Computed values

1. Ru2ScGe2 (No. 139), neutral ruthenium vacancy, 25-atom simulation cell, with respect to the elemental phases: PET-OMat-S (machine-learned potential) defect formation energy 0.74 eV
2. Hf4Zr3Ti (Pmn21), Nb substituting for Zr (site 1 of 2), 1 in 12: r²SCAN+SOC density of states N(E) averaged over approximately E_F ± 0.4 eV 0.997 states/eV per atom
3. Ga2ZnO4 (No. 141), molybdenum-for-zinc substitution, 1 out of 4: hybrid DFT (HSE06) (remark: doubtful: the moment doesn't fit the electron count, so bands are partly filled on this k-mesh) theoretical largest energy gap near the Fermi level 2.365 eV, theoretical gap between the highest occupied and lowest unoccupied levels 0.000 eV, net spin magnetisation per cell 3.75 μ_B, max. atomic spin moment m_s 2.968 μ_B
4. NiFr2Cl6 (No. 225): DFT-PBEsol Poisson's ratio (Voigt–Reuss–Hill average) 0.289, polycrystalline longitudinal sound velocity 2.077 km s⁻¹, transverse acoustic velocity v_T in polycrystalline form 1.132 km s⁻¹, θ_D^el 120.8 K
5. NaBH3(110) slab (No. 2), 11.2 Å slab: TM (remark: doubtful: it includes the strain energy of another functional's geometry) surface energy γ 0.25 J/m^2
6. RuV15 (No. 221): vdW-DF-cx density of states N(E) averaged over approximately E_F ± 0.4 eV 1.475 states/eV per atom
7. CrLaS3(001) slab (No. 62), 19.4 Å slab: GAM (remark: doubtful: it includes the strain energy of another functional's geometry) surface energy γ 0.56 J/m^2
8. CsTiO6I (P312), neutral Ar interstitial, 27-atom cell, from the pure elements: r²SCAN+D3(BJ)-ATM defect formation energy 0.69 eV
9. Al2AuAg3 (No. 38): DFT (r2SCAN) formation energy from the elements -0.13 eV atom⁻¹
10. φ-AgIn2 (I4/mcm): DFT-PBEsol density of states N(E) averaged over approximately E_F ± 0.4 eV 0.379 states/eV per atom
11. MgSn2HgTe4 (P2/m), neutral Sn vacancy (site 2 of 2), 32-atom cell, from the pure elements: BLYP (remark: doubtful: it includes the strain energy of another functional's geometry) defect formation energy 0.03 eV
12. Sr4Te3(11-20) slab (No. 166), 11.5 Å slab: mBEEF E_vac − E_F 2.54 eV
13. BiGaO3 (R-3): hybrid DFT (HSE06) (remark: doubtful: it relaxed to a cell whose proportions differ from the given one's by over 8%) theoretical largest energy gap near the Fermi level 4.566 eV, theoretical gap between the highest occupied and lowest unoccupied levels 4.566 eV
14. TaZrSi(001) slab (No. 139), 7.3 Å slab: HSE03 (remark: doubtful) density of states N(E) averaged over approximately E_F ± 0.2 eV 0.486 states/eV per atom
15. chalcopyrite CdGeAs2 (I-42d), Gd substituting for Cd, 1 in 8: hybrid DFT (HSE06) theoretical largest energy gap near the Fermi level 0.525 eV, theoretical gap between the highest occupied and lowest unoccupied levels 0.000 eV; vs experimental value: undoped CdGeAs2 (chalcopyrite, I-42d): band gap = 0.53 eV (298 K)
16. Hf3Ge2 (No. 127), magnesium-for-germanium substitution, 1 out of 12: hybrid DFT (HSE06) substitution energy 3.01 eV
17. IrPd2Zn5 (I4/mmm): DFT (r2SCAN) density of states N(E) averaged over approximately E_F ± 0.4 eV 0.279 states/eV per atom
18. Ga2Li10SeS7 (No. 8), two solute atoms near each other: PET-MAD-S 1.6+D3(BJ) (machine-learned potential) energy change ΔE on forming the pair from isolated defects -0.004 eV
19. GaYN2(11-20) slab (No. 156), 3.5 Å slab: DFT (r2SCAN) electron affinity χ 1.73 eV
20. CuKTe, (11-20)-cut slab, ≈11-Å-thick layer with the outermost K substituted by Cs, indices in the ordered crystal's lattice basis: HISS electron affinity χ 1.58 eV
21. HfZrTiS6 (Cm), sheet, 1 layer: rVV10 formation energy from the elements -1.51 eV atom⁻¹
22. YInSe2 (R-3m), Hf substituting for Y, 1 in 7: B3PW91 net spin magnetisation per cell 1 μ_B, max. atomic spin moment m_s 0.475 μ_B
23. IrPTe(010) slab (No. 31), 9.8 Å slab: DFT-PBEsol E_vac − E_F 4.83 eV
24. FeNiGe (P-62m): DFT-PBEsol density of states N(E) averaged over approximately E_F ± 0.4 eV 0.854 states/eV per atom, spin polarization P close to the Fermi level -67.47 %, max. atomic spin moment m_s 2.172 μ_B